{"compound": "amorphous InGaZnO4 (cooled at 270 K/ps)", "system": "O atom (bonded to 1 Ga and 3 Zn; 3.58 Å from the defect) at interstitial H (charge +1; as a hydroxyl; nearest metals Zn at 2.6 Å, Ga at 2.7 Å, In at 2.7 Å, Zn at 2.7 Å and Zn at 2.8 Å)", "method": "r2SCAN", "remark": "such values missed their lab check; a learned potential made the glass", "C_Q (e²qQ/h) of ¹⁷O [MHz]": -4.21, "quadrupole asymmetry parameter η": 0.38}
{"compound": "sublimation reaction 1/4 Mo4F20(s) = MoF5(g)", "system": "molecular crystal, space group C2/m, 1 formula unit per primitive cell", "method": "PBE0-D4//rev-vdW-DF2", "remark": "the same calculation in rev-vdW-DF2 missed its lab check on differences between like compounds", "magnitude of the static lattice energy (vibrations neglected) [kJ mol⁻¹]": 105.8, "latent heat of sublimation at 298 K [kJ mol⁻¹]": 100.7}
{"compound": "reaction 1/2 [NiCl2]2(g) + H2(g) → Ni(s) + 2 HCl(g)", "method": "ωB97M(2) with measured sublimation enthalpies", "remark": "the same calculation in ωB97M-V missed its lab check", "reaction enthalpy at 298 K [eV]": -0.37}
{"compound": "amorphous 1:2:1 indium-gallium-zinc oxide", "system": "In atom (neighbours O at 2.07, 2.12, 2.21, 2.23, 2.24 and 2.40 Å; nearest metal Ga at 3.03 Å; 2.66 Å from the defect) at interstitial H (charge +1; as a hydroxyl; nearest metals In at 2.7 Å, Ga at 2.9 Å, In at 2.9 Å, Ga at 3.2 Å and Ga at 3.3 Å)", "method": "r2SCAN", "remark": "not checked against measurements; a learned potential made the glass; includes a lasting rearrangement of the glass; without the cell's charged background, about 0.2 eV higher per unit of positive charge; with the core hole its sign may differ", "In 1s BE shift (initial state only) vs. mean In BE of the defect-free film [eV]": 0.02, "initial-state ΔBE(In 1s) vs. the same atom without the defect [eV]": -0.33}
{"compound": "the aqueous reaction HF + Si(OH)(OSiH3)2(NHSiH3) → SiH3(NH2) + SiF(OH)(OSiH3)2", "system": "undissociated molecules at 1 mol/L in pure water, no explicit solvent", "method": "r2SCAN-D4/SMD//B3LYP-D4", "remark": "checked against only a few measurements; the continuum hydrates HF too weakly", "ΔG_rxn at 25 °C [kJ mol⁻¹]": -71.9}
{"compound": "TS of the ligand exchange SiHCl3(g) + SiH3N(CH3)2(g) → SiCl3N(CH3)2(g) + SiH4(g)", "system": "singlet path", "method": "ωB97X-D3(BJ)", "modulus of the imaginary frequency ω‡ [1/cm]": 313, "internuclear distance R(Si–Si) of the extra bond between the two reacting species [angstrom]": 2.78, "MBO(Si–Si) for the extra bond between the two reactants": 0.19, "sum of Hirshfeld charges on the atoms of the first reactant [e]": -0.12}
{"compound": "Mo3Si", "space_group": "Pm-3n, cubic", "system": "titanium substituting for silicon", "method": "LAK + defect scattering theory", "remark": "not checked against measurements", "residual resistivity per atomic percent in the dilute limit [μΩ cm per at.%]": 8.31}
{"compound": "an adlayer of atomic C on Si-terminated ZrSi2(021) (axes c < a < b)", "system": "0.92 nm² cell", "method": "optB88-vdW//rev-vdW-DF2", "remark": "not checked against measurements", "mean formation energy per adsorbate at 1.1 per nm², against CH4(g) and H2(g) [eV]": 1.30, "mean formation energy per adsorbate at 4.4 per nm², against CH4(g) and H2(g) [eV]": 1.66}
{"compound": "one ruthenium atom on an unsupported 1H-phase NbS2 monolayer with one sulfur vacancy on the upper side", "system": "where it lands from below", "method": "rev-vdW-DF2", "q_Bader(Ru) [e]": 0.19, "Hirshfeld moment on Ru [μB]": 0.60, "total spin magnetic moment [μB]": 0.95, "nearest-neighbor Ru–S distance [angstrom]": 2.19, "nearest-neighbor Ru–Nb distance [angstrom]": 2.75}
{"compound": "ZrCl4 on an a-SiO2 slab with surface densities of 2.1 trimethylsiloxy and 2.1 OH per nm²", "system": "coverage 0.69 per nm², intact", "method": "r2SCAN+rVV10", "remark": "distant slab atoms move, so it may depend on the cell's size; one small patch, and a learned potential made the glass; the surface is metastable, as it has a lower form", "substrate deformation energy E_def,sub [eV]": 0.63, "molecular deformation energy on adsorption [eV]": 0.96, "interaction energy (E_int) of the distorted fragments, adsorbate and surface [eV]": -2.99, "E_ads,nl (nonlocal dispersion part of the adsorption energy) [eV]": -0.56, "zero-point vibrational energy difference upon adsorption [eV]": 0.02, "largest harmonic wavenumber of the adsorbed species [1/cm]": 378}
{"compound": "MoF6 on the bare ruthenium (0001) surface", "system": "coverage 0.99 per nm², reacted: split into MoF5 (on Ru) and F (on Ru), 1 Mo-F bond opened", "method": "rev-vdW-DF2", "remark": "the same calculation in r2SCAN+rVV10 missed its lab check; other products may be lower", "reaction energy for chemisorption from the gas, with reaction at the surface (negative = exothermic) [eV]": -1.97}
{"compound": "chlorinated monoclinic HfO2(-111), with 9.2 Cl per nm²", "system": "reaction Hf(PEt3)2* + 4 Cl* → Hf vacancy + HfCl4(PEt3)2(g) at a top Hf atom (originally bonded to 4 O and 3 Cl), 1.31 nm² cell", "method": "RPBE//r2SCAN+rVV10", "remark": "not checked against measurements; crowded by its periodic images; includes the strain of a crowded layer; may include a rearrangement of the surface", "desorption energy of the etching product [eV]": -0.70}